Calculated properties

TiSe(100) surface [Pnma, orthorhombic], 16.0-Å-thick slab
functional: LDA
calculated Eg: 0.00 eV

rhombohedral perovskite KNbO3
functional: PBE
density: 4.453 g/cc
mean nearest-neighbour (NN) spacing: 2.069 Å
unit-cell parameter a: 5.737 Å
c lattice constant: 7.065 Å
mean bond length at the K site for 6-fold coordination: 2.826 Å
experimental value: KNbO3 (distorted perovskite, Amm2): density = 4.62 g/cm³

CsCl-type SrCd, indium dopant on a cadmium site, 25% In-doped
functional: RPBE
near-Fermi-level density of states (DOS, window half-width ≈ 0.4 eV): 0.636 states/eV per atom

MoN [P63/mmc], C substituting for N, 1 in 16
functional: PET-MAD-S 1.6 (machine-learned potential)
ΔE_sub: 0.54 eV

HfZrN2(001) surface [I4_1/amd, tetragonal], 6.8-Å-thick slab
functional: PBEsol
remark: doubtful: it includes the strain energy of another functional's geometry
surface energy: 1.71 J m-2

HgZnSeTe [Pmm2, orthorhombic], bismuth dopant on a tellurium site, 1-in-8 replacement
functional: LDA
calculated E_LUMO − E_HOMO: 0.000 eV

RhF3 [R-3c, rhombohedral], neutral rhodium-site vacancy, 32-atom host supercell, Rh-rich regime
functional: PBEsol
remark: doubtful: it includes the strain energy of another functional's geometry
ΔEf: 3.31 eV

InAlPAs(11-20) surface [P3m1, trigonal], 10.3-Å-thick slab
functional: PBE
mean nearest-neighbour (NN) spacing: 2.456 Å
slab thickness d between the centres of the outermost atoms: 9.134 Å
min. internuclear distance: 2.322 Å